Computed values

r²SCAN, from the optical spectrum gives BaMg₄P (barium magnesium phosphide) (space group Cmcm) a free-carrier plasma energy of 3.72 eV.